[PET-OMat-S (machine-learned potential)] Ta2MoSe2Te4 in P3m1 (remark: doubtful: it includes the strain energy of another functional's geometry): E_f = -0.39 eV per atom
[GFN1-xTB (tight binding)] Ga5NPAs3 in Cm, at 4 GPa: volume = 19.9 Å3/atom
[MGGAC] PdTe2 in P-3m1, under biaxial strain of -1.5% in the (10-10) plane: DOS within ~0.2 eV of EF = 0.455 states/eV per atom, average band velocity magnitude at EF = 6.227 10⁵ m/s
[LDA] PtPdGe in P63mc: E_f = -0.43 eV per atom
[rVV10] NbF4 in I4/mmm: volume = 13.4 Å3/atom
[SCAN+rVV10] CuCd5 in P4/mmm (remark: doubtful: it includes the strain energy of another functional's geometry): E_f = 0.07 eV per atom
[LDA] Pb2Cu2Ce in I4/mmm: DOS within ~0.2 eV of EF = 2.656 states/eV per atom, spin polarisation in the vicinity of the Fermi level = 86.18 %, largest local spin magnetic moment μ_spin = 0.836 Bohr magnetons
[PET-OMat-S (machine-learned potential)] GaMg2N in R-3m: volume = 15.8 Å3/atom